Simulation summary

bis(cyclopentadienyl)ruthenium adsorbed on a bare Pt(111) slab, intact molecule, surface coverage 0.94 nm^-2
functional: vdW-DF2
remark: the same calculation in r2SCAN+rVV10 missed its lab check; partly dissociated, with a bond stretched by over 18%
energy of adsorption, negative when adsorption is favorable: -0.64 eV

adsorbed MoO₂ on the Si-terminated (110) surface of Mo₃Si at a preadsorbed Si coverage of 14.8 atoms nm⁻², supercell area of 1.35 nm²
functional: RPBE//rev-vdW-DF2
remark: the same calculation in rev-vdW-DF2 missed its lab check on clean surfaces; the surface itself rearranges; a ligand has nearly left the adsorbed molecule; the layer has a lower arrangement that the search missed
Ead (negative = bound): -3.93 eV
change in adsorption energy relative to the clean surface (positive = weaker binding): 0.73 eV

CH3OH adsorbed on Ir(211) precovered with 12.8 F per nm², 1.09 nm² cell
functional: RPBE//rev-vdW-DF2
remark: the same calculation in rev-vdW-DF2 missed its lab check on clean surfaces
Ead (negative = bound): -1.02 eV
change in adsorption energy relative to the clean surface (positive = weaker binding): -0.75 eV

Co(CO)4 adsorbed on Co/Si-terminated CoSi(100) precovered with 3.4 CO per nm², 1.17 nm² cell
functional: optB88-vdW//rev-vdW-DF2
remark: the same calculation in rev-vdW-DF2 missed its lab check on clean surfaces; it may split as it lands
Ead (negative = bound): -2.63 eV

Cl-precovered Ru(0001) (5.9 Cl per nm²) with adsorbed H₂O, supercell area of 1.02 nm²
functional: optB88-vdW//rev-vdW-DF2
remark: the same calculation in rev-vdW-DF2 missed its lab check on clean surfaces
Ead (negative = bound): -0.85 eV
change in adsorption energy relative to the clean surface (positive = weaker binding): -0.24 eV

CO-precovered Mo(110) (10.7 CO per nm²) with adsorbed MoCl₅, supercell area of 1.12 nm²
functional: RPBE//rev-vdW-DF2
remark: the same calculation in rev-vdW-DF2 missed its lab check on clean surfaces; an adsorbed state may be short-lived; only a state on top of the layer, and a chemisorbed one may have been missed; it may split as it lands
Ead (negative = bound): 0.14 eV

Si₂H₆ adsorbed on the mixed nickel/silicon-terminated (111) face of NiSi already covered with 2.6 PF₃ species per square nanometer, supercell area of 1.16 nm²
functional: optB88-vdW//rev-vdW-DF2
remark: the same calculation in rev-vdW-DF2 missed its lab check on clean surfaces
Ead (negative = bound): -0.50 eV

Cu(hfac)(cod) adsorbed on Al/Cu-terminated θ-CuAl2(101), cod: 1,5-cyclooctadiene, hfac: hexafluoroacetylacetonate
functional: RPBE//rev-vdW-DF2
remark: the same calculation in rev-vdW-DF2 missed its lab check
Ead (negative = bound): -0.25 eV
formation energy w.r.t. Cu(s) + CH₄(g) + H₂O(g) + HF(g) + H₂(g): 20.64 eV

Zn atom adsorbed on Rh(111) at a Zn precoverage of 15.9 nm⁻², supercell area of 1.01 nm²
functional: optB88-vdW//rev-vdW-DF2
remark: the same calculation in rev-vdW-DF2 missed its lab check on clean surfaces
Ead (negative = bound): -0.43 eV
change in adsorption energy relative to the clean surface (positive = weaker binding): 1.23 eV

SiF₃CH₃(ads) on Mo₅Si₃(110) with Si termination
functional: r2SCAN+rVV10//rev-vdW-DF2
remark: the same calculation in rev-vdW-DF2 missed its lab check
Ead (negative = bound): -0.34 eV
energy of formation from CH₄(g), SiH₄(g), HF(g) and H₂(g): -4.46 eV

GaN(0001) with OH on three of every four top Ga atoms and H₂O on the fourth, with adsorbed N₂, intact molecule, surface coverage 0.95 nm^-2
functional: rev-vdW-DF2//r2SCAN+rVV10
remark: not checked against measurements; the slab has an unscreened polarization field; the surface is metastable, as it has a lower form
energy of adsorption, negative when adsorption is favorable: -0.11 eV

NO adsorbed on Al/Cu-terminated η2-CuAl (001) (b < c < a axis convention)
functional: r2SCAN+rVV10//rev-vdW-DF2
remark: the same calculation in rev-vdW-DF2 missed its lab check
Ead (negative = bound): -2.60 eV
formation energy taking NH₃(g), H₂O(g) and H₂(g) as reference states: 1.86 eV

SiH₂Cl₂ on clean F-43m ZnS(110), intact molecule, surface coverage 0.82 nm^-2
functional: HSE06-D3//r2SCAN+rVV10
remark: the same calculation in r2SCAN+rVV10 missed its lab check
energy of adsorption, negative when adsorption is favorable: -0.72 eV

SiCl₄ on Si-terminated tetragonal MoSi₂(112) in the presence of preadsorbed bromine (6.5 × 10¹⁴ atoms/cm²), supercell area of 1.24 nm²
functional: optB88-vdW//rev-vdW-DF2
remark: the same calculation in rev-vdW-DF2 missed its lab check on clean surfaces; the surface itself rearranges; the layer has a lower arrangement that the search missed
Ead (negative = bound): -0.52 eV
change in adsorption energy relative to the clean surface (positive = weaker binding): 0.00 eV

Co(acac)3 adsorbed on Si-terminated CoSi2(111) precovered with 6.1 H per nm², 1.49 nm² cell, acac: acetylacetonate
functional: r2SCAN+rVV10//rev-vdW-DF2
remark: the same calculation in rev-vdW-DF2 missed its lab check on clean surfaces
Ead (negative = bound): -1.00 eV
change in adsorption energy relative to the clean surface (positive = weaker binding): 0.27 eV

SiHCl₃ on Si-terminated tetragonal WSi₂(112) with 9.6 CO nm⁻² preadsorbed, supercell area of 1.24 nm²
functional: r2SCAN+rVV10//rev-vdW-DF2
remark: the same calculation in rev-vdW-DF2 missed its lab check on clean surfaces; the surface itself rearranges; the layer rearranges into a lower form than its reference; the layer has a lower arrangement that the search missed; the search may have missed a lower arrangement of the layer; may include a further rebuilding of the surface; the layer is metastable
Ead (negative = bound): -0.48 eV
change in adsorption energy relative to the clean surface (positive = weaker binding): -0.07 eV